DFT results

## rock-salt TaC in Fm-3m
TASK results
remark: not checked against measurements
total Fermi surface area, summed over both spins: 43.8 Å⁻²
vF (Fermi-surface average): 10.8 ×10⁵ m/s
Fermi-level DOS per atom: 0.282 states/(eV atom)

## Co2HfSi2 in I4/mmm, #139
HSE06 hybrid DFT results
remark: not checked against measurements; this method has a lower state, which isn't used
total Fermi surface area, summed over both spins: 22.4 Å⁻²
vF (Fermi-surface average): 6.82 ×10⁵ m/s
Fermi-level DOS per atom: 0.285 states/(eV atom)

## MoPt2 in Immm, #71
RPBE results
remark: not checked against measurements; the lattice has imaginary phonons at 295 K in one or more functionals
total Fermi surface area, summed over both spins: 35.6 Å⁻²
vF (Fermi-surface average): 5.79 ×10⁵ m/s
Fermi-level DOS per atom: 0.665 states/(eV atom)

## Li5Ni3N3 in P-62m
DFT (PBEsol) results
remark: not checked against measurements
total Fermi surface area, summed over both spins: 26.9 Å⁻²
vF (Fermi-surface average): 5.86 ×10⁵ m/s
Fermi-level DOS per atom: 0.318 states/(eV atom)

## Ni2ZnGe in Fm-3m
HSE06 hybrid DFT results
remark: not checked against measurements
total Fermi surface area, summed over both spins: 42.5 Å⁻²
vF (Fermi-surface average): 9.88 ×10⁵ m/s
Fermi-level DOS per atom: 0.313 states/(eV atom)

## CaCu5-type Cu5La
RPBE results
remark: not checked against measurements
total Fermi surface area, summed over both spins: 29.2 Å⁻²
vF (Fermi-surface average): 5.10 ×10⁵ m/s
Fermi-level DOS per atom: 0.694 states/(eV atom)

## Pt2CdZn in P4/mmm
LAK results
remark: not checked against measurements
total Fermi surface area, summed over both spins: 26.5 Å⁻²
vF (Fermi-surface average): 12.4 ×10⁵ m/s
Fermi-level DOS per atom: 0.227 states/(eV atom)

## osmium monosilicide in Pm-3m, #221
r2SCAN+SOC results
remark: not checked against measurements
total Fermi surface area, summed over both spins: 13.7 Å⁻²
vF (Fermi-surface average): 10.5 ×10⁵ m/s
Fermi-level DOS per atom: 0.118 states/(eV atom)

## Ni5Al3 in Cmmm, with the a axis shorter than b
RPBE results
remark: not checked against measurements
total Fermi surface area, summed over both spins: 23.6 Å⁻²
vF (Fermi-surface average): 3.92 ×10⁵ m/s
Fermi-level DOS per atom: 0.547 states/(eV atom)

## LuRu in Pm-3m
LAK results
remark: not checked against measurements
total Fermi surface area, summed over both spins: 41.8 Å⁻²
vF (Fermi-surface average): 8.02 ×10⁵ m/s
Fermi-level DOS per atom: 0.662 states/(eV atom)

## NaCl-type tin monoarsenide
HSE06 hybrid DFT results
remark: not checked against measurements
total Fermi surface area, summed over both spins: 31.8 Å⁻²
vF (Fermi-surface average): 16.4 ×10⁵ m/s
Fermi-level DOS per atom: 0.287 states/(eV atom)

## half-Heusler CuMgSn
HSE06 hybrid DFT results
remark: not checked against measurements
total Fermi surface area, summed over both spins: 28.6 Å⁻²
vF (Fermi-surface average): 12.3 ×10⁵ m/s
Fermi-level DOS per atom: 0.294 states/(eV atom)